Calculated properties

Task: estimate the r2SCAN on HSE06 geometries result for a C interstitial defect in zinc-blende SiGe [F-43m, cubic] (an ordered alloy, charge -1, spin 1/2, about Cs symmetry, nucleus: Si with 4 Ge at 2.40 to 2.49 Å, 5.86 Å from the atom with the most spin) (remark: the isotropic part lacks core polarization).
Answer: ²⁹Si isotropic hf coupling (A_xx + A_yy + A_zz)/3 -80.8 MHz and ²⁹Si anisotropic hyperfine parameter b (with A∥ = a + 2b) -5.06 MHz

Task: estimate the r2SCAN+rVV10 result for the (10-10) 180° domain wall in wurtzite BN (IDB* boundary on {10-10}, +4% equibiaxial strain ⊥ c) (remark: this method missed its lab check).
Answer: excess thickness due to the domain wall 5 pm

Task: estimate the r2SCAN-D4/SMD//B3LYP-D4 with 12 explicit outer waters result for the aqueous half-reaction [Cu(C10H12N2O8)]²⁻ + H2O + e⁻ ⇌ [Cu(C10H12N2O8)(H2O)]³⁻ (ligand, in any protonation state: ethylenediaminetetraacetate) (remark: the method's mean absolute error on like measurements is 0.30 V).
Answer: E° vs SHE -0.81 V

Q: What does a collision-limit estimate on CCSD(T)//PBE0-D3(BJ) give for the gas-phase reaction LaCp2(NEtMe) → LaCp2 + NEtMe (remark: not checked against measurements; a large T1 diagnostic)?
A: The log₁₀ of the upper-bound high-pressure-limit rate coefficient in s⁻¹ at 200 °C is -19.2, the log₁₀ of the upper-bound high-pressure-limit rate coefficient in s⁻¹ at 300 °C is -12.5 and the log₁₀ of the upper-bound high-pressure-limit rate coefficient in s⁻¹ at 400 °C is -7.8.

Task: estimate the rev-vdW-DF2 result for the Ta(CH3OH)(CH3O)(NH) adsorbate on an ε-TaN(10-11) slab with N termination.
Answer: Ta–N bond length in the adsorbate 2.00 Å

Task: estimate the HSE result for monoclinic (P21/c) HfO2 with La on 6.25% of the cation sites, Si on 3.12% of the cation sites and compensating vacancies on 1.56% of the O sites (stress-free, one quasi-random Hf29La2SiO63 cell) (remark: not checked against measurements).
Answer: shortest axis of the pseudocubic unit cell 5.180 Å, intermediate axis length of the pseudocubic unit cell 5.194 Å and long-axis lattice parameter of the pseudocubic cell 5.352 Å

Task: estimate the B3LYP-D4/C-PCM result for the intermediate in the aqueous cleavage of the Ge-S bond of Ge(OH)3-SGeH3 (a cluster model of sulfur-passivated germanium) by water (3 further explicit waters, in pure water, associative path; at this point: adduct).
Answer: Ge–S distance to the leaving group 2.264 Å

Q: What does r2SCAN+rVV10//rev-vdW-DF2 give for the elementary step SiH4* → SiH3* + H* on the Si termination of C54-TiSi2(111) at 8.8 nm⁻² Si precoverage (A = 1.36 nm²) (remark: not checked against measurements)?
A: The Δ_rE for separately adsorbed species is -0.74 eV.

Task: estimate the GGA-PBEsol result for a single Co adatom on the Cu(100) surface whose outermost layer is one-quarter Mn (remark: not checked against measurements; a lower route may have been missed; the added element's arrangement is assumed).
Answer: minimum activation energy for surface diffusion by hopping 0.840 eV and activation energy for adatom exchange with a surface atom 0.869 eV

Q: What does r²SCAN give for a Pt substitutional on Ga in InGaZnO4 [P2/m, monoclinic] (cation-ordered cell, M = 1 μB at charge 0, M = 0 μB at charge -1) (remark: from an extrapolated curve; such barriers missed their lab check, and real ones can be far lower)?
A: The classical barrier to hole trapping by the defect in charge state -1, from configuration-coordinate curves is 0.08 eV.

Q: What does PBE0-D3(BJ)//ωB97X-D3(BJ) give for the gas-phase dissociative ionization e⁻ + Ga(C5Me5) → Ga + C5Me5⁺ + 2 e⁻ (remark: not checked against measurements)?
A: The reaction threshold energy from thermochemistry at 0 K is 9.99 eV.

Task: estimate the harmonic transition-state theory on rev-vdW-DF2 result for AlF* + H* → Al* + HF* on Al/Rh-terminated RhAl(110) (remark: this method missed its lab check on barriers; no saddle was found on the path).
Answer: lg(k_f/s⁻¹) at 200 °C, site-normalised, unit coverages -13.0, lg(k_f/s⁻¹) at 300 °C, site-normalised, unit coverages -8.1 and lg(k_f/s⁻¹) at 400 °C, site-normalised, unit coverages -4.6